Computed values

Formula & Space group & System & Method & Energy relative to the unstrained cell [meV/atom] & Mean in-plane stress, positive in tension [GPa] \\
\hline
monoclinic Ba$_2$CuAgCd$_2$S$_5$ & No. 8 & under biaxial strain of +2.25% in the (001) plane & MACE-MPA-0+D3(BJ) (machine-learned potential) & 5.861 & 1.752 \\